Formula	System	Method	Remark	Result
otherwise unpassivated GaAs(110) surface	reaction AsH2C(CH3)3(g) + CH3* → AsHC(CH3)3* + CH4(g) (exchange with a surface group; the molecule's H atom bonds to the surface group's C atom, and the rest of the molecule stays on the surface) at a surface Ga atom, next to an H-covered As atom, in-plane cell area 1.35 nm²	HSE06-D3(BJ)//r2SCAN+rVV10	not checked against measurements	precursor-state adsorption energy before reaction (negative = bound) -1.36 eV; E(separated products) − E(separated reactants) -1.07 eV; E_rxn at the most stable site found (separated products vs. separated reactants) -1.16 eV; reaction energy from separated reactants to adsorbed products, before desorption -1.33 eV; energy required to desorb the gaseous product 0.26 eV
unpassivated Ge(111)-2×2 surface with germanium adatoms	reaction Ga(CH3)3(g) → Ga(CH3)2* + CH3* (dissociative adsorption; Ga(CH3)2 goes to the Ge rest atom and CH3 to the Ge adatom) at an adatom and the nearest rest atom (bare Ge and bare Ge), slab model with a 1.66 nm² lateral cell	HSE06-D3(BJ)//r2SCAN+rVV10	not checked against measurements	precursor-state adsorption energy before reaction (negative = bound) -0.95 eV; E_rxn (product vs. separated reactants) -1.67 eV
mono-H-terminated Si(111), one H per top-layer Si	etch step Cl2(g) → Cl (on a further Si) + Cl (on its neighbour Si), with the surface's Si-Si and Si-Si parted, and Si-H formed (the first reaction of Cl2 near the Si-Si back bond of (*Si)3SiH), periodic surface cell, 1.15 nm² in area	RPBE//r2SCAN+rVV10	not checked against measurements	adsorption energy of the unreacted molecule (negative = exothermic) 0.15 eV; product energy with respect to the separated reactants -0.40 eV
α-cristobalite SiO2(101) with 4.9 single silanols per nm²	reaction O-GaCl2* + H → O-GaCl* + HCl (ligand's removal by a hydrogen atom; following O-H* + GaCl3 → O-GaCl2* + HCl; the grafted Ga is bonded to one O and one OH of the surface), 1.63 nm² cell	ωB97M-V//r2SCAN+rVV10	not checked against measurements	precursor-state adsorption energy before reaction (negative = bound) 0.02 eV; E(separated products) − E(separated reactants) -0.01 eV; reaction energy from separated reactants to adsorbed products, before desorption -0.37 eV; energy required to desorb the gaseous product 0.37 eV
monoclinic HfO2(-111) ALD starting surface with 2.3 terminal hydroxyls and 2.3 bridging hydroxyls (OH) per nm²	reaction O-H* + Sb(OEt)3 → O-Sb(OEt)2* + EtOH (first ligand exchange), slab model with a 1.31 nm² lateral cell	HSE06-D3(BJ)//r2SCAN+rVV10	not checked against measurements; other bonds change too	precursor-state adsorption energy before reaction (negative = bound) -2.61 eV; E(separated products) − E(separated reactants) -1.34 eV; reaction energy from separated reactants to adsorbed products, before desorption -2.40 eV; energy required to desorb the gaseous product 1.05 eV
β-Si3N4(0001) with 6.0 NH2 and 6.0 NH per nm²	etch step (*N)SiF3 + Cl2(g) → *NCl + SiClF3(g) (Cl2 breaking the last Si-N back bond; once the site has reacted with 2 HF; the site also has a dative bond), 1.50 nm² cell	HSE06-D3(BJ)//r2SCAN+rVV10 with a ωB97M-V cluster correction	not checked against measurements; the reference surface relaxed to a lower form	adsorption energy of the pre-reaction complex (negative if exothermic) -0.37 eV
W(110), with half a layer of O in threefold hollows (2×1)	reaction MeOH → OMe* + H* (dissociative adsorption), 1.13 nm² cell	RPBE//r2SCAN+rVV10	not checked against measurements	precursor-state adsorption energy before reaction (negative = bound) -0.09 eV; E_rxn (product vs. separated reactants) 0.04 eV; E_rxn at the most stable site found (product vs. separated reactants) -1.01 eV
(01-12) facet of InF3	ligand transfer F* + AlH(CH3)2 → H* + AlF(CH3)2, which hands H to a top In atom (originally bonded to 6 F), periodic surface cell, 1.17 nm² in area	r2SCAN+rVV10	not checked against measurements	adsorption energy of the unreacted molecule (negative = exothermic) -2.47 eV; energy of reaction between the separated reactants and the separated products -0.66 eV; reaction energy from the separated reactants to the adsorbed products, before desorption -2.58 eV; E_des(product) 1.93 eV
α-AlF3(01-12) at its sixfold site	ligand transfer F* + Sn(acac)2 → acac* + SnF(acac), which hands acac to a top Al atom (originally bonded to 6 F), 1.92 nm² cell	r2SCAN+rVV10	not checked against measurements	adsorption energy of the unreacted molecule (negative = exothermic) -1.69 eV; reaction energy from the separated reactants to the adsorbed products, before desorption -3.80 eV; reaction energy with the surface in its lowest-energy configuration found, separated reactants to separated products -1.48 eV
clean h-La2O3(0001)	etch step HBr(g) → Br (on 2 La) + H (on 1 O), with the surface's La-O formed (HBr splitting its H-Br bond, starting over La and O), periodic surface cell, 1.20 nm² in area	HSE06-D3(BJ)//r2SCAN+rVV10	not checked against measurements	adsorption energy of the unreacted molecule (negative = exothermic) -0.39 eV; product energy with respect to the separated reactants -2.33 eV
bare Rh(111) surface	reaction TaCl5 → TaCl4* + Cl* (dissociative adsorption), slab model with a 0.99 nm² lateral cell	r2SCAN+rVV10	not checked against measurements; r2SCAN+rVV10's magnetism here may be an artefact	precursor-state adsorption energy before reaction (negative = bound) -3.54 eV; E_rxn (product vs. separated reactants) -3.95 eV; E_rxn at the most stable site found (product vs. separated reactants) -4.05 eV
α-Al2O3(0001) after chlorination, with 5.1 terminal Cl/nm² and 5.1 bridging OH/nm²	reaction O-H* + AlMe3 → O-AlMe2* + CH4 (first ligand exchange), simulation box cross-sectional area: 1.37 nm2	HSE06-D3(BJ)//r2SCAN+rVV10	not checked against measurements	energy of adsorption of the unreacted species (exothermic taken as negative) -0.60 eV; net energy change from isolated reactants to isolated products -1.97 eV; reaction energy from isolated reactants to adsorbed products (before desorption) -2.08 eV; ΔE_des (gaseous product) 0.11 eV
fluorinated hexagonal wurtzite (P6_3mc) ZnO(10-10) with 11.9 F/nm²	ligand transfer F* + Al(CH3)2(OCH3) → OCH3* + AlF(CH3)2, which hands OCH3 to a top Zn atom (originally bonded to 4 F and 1 O), periodic surface cell, 1.34 nm² in area	HSE06-D3(BJ)//r2SCAN+rVV10	not checked against measurements; the surface is metastable, as it has a lower form	adsorption energy of the unreacted molecule (negative = exothermic) -2.33 eV
Cl-passivated Ge(001)-(2×1)	reaction GeCl2(g) + Cl* → GeCl3* (insertion in a surface bond) at a surface Sn atom next to Ge, slab model with a 2.56 nm² lateral cell	HSE06-D3(BJ)//r2SCAN+rVV10	not checked against measurements	precursor-state adsorption energy before reaction (negative = bound) -0.50 eV; E_rxn (product vs. separated reactants) -0.91 eV
GaN(0001):Cl (3 Cl per 4 top Ga)	ligand transfer Cl* + H(Me2amd) → Me2amd* + HCl (Me2amd = N,N'-dimethylacetamidinate), which hands Me2amd to a top Ga atom (originally bonded to 3 N and 2 Cl), periodic surface cell, 1.05 nm² in area	r2SCAN+rVV10	not checked against measurements; the polar slab has an unscreened field	adsorption energy of the unreacted molecule (negative = exothermic) -0.46 eV; energy of reaction between the separated reactants and the separated products 0.33 eV; reaction energy from the separated reactants to the adsorbed products, before desorption 0.62 eV; reaction energy with the surface in its lowest-energy configuration found, separated reactants to separated products 0.21 eV
4H-SiC(0001), with one H on each top Si atom	reaction Si-H* + ZnEt2 → Si-ZnEt* + C2H6 (ligand exchange on a hydrogen-ended surface), 0.98 nm² cell	HSE06-D3(BJ)//r2SCAN+rVV10 with a CCSD(T) cluster correction	not checked against measurements; on the hexagonally stacked one of this polytype's two terraces	energy of adsorption of the unreacted species (exothermic taken as negative) -0.53 eV; net energy change from isolated reactants to isolated products -0.88 eV; reaction energy from isolated reactants to adsorbed products (before desorption) -1.14 eV; ΔE_des (gaseous product) 0.26 eV
bare AlN(10-10)	etch step *AlCl + Cl2(g) → *AlCl-Cl + Cl (on 1 Al), where Cl is shared with Al (Cl2 splitting its Cl-Cl bond; once the site has reacted with 1 Cl2), 0.93 nm² cell	RPBE//r2SCAN+rVV10	not checked against measurements	adsorption energy of the pre-reaction complex (negative if exothermic) -0.52 eV
ScF3(100) at its sixfold site	ligand transfer F* + SiCl2(CH3)2 → Cl* + SiFCl(CH3)2, which hands Cl to a top Sc atom (originally bonded to 6 F), 1.62 nm² cell	ωB97M-V//r2SCAN+rVV10	not checked against measurements	adsorption energy of the unreacted molecule (negative = exothermic) -0.98 eV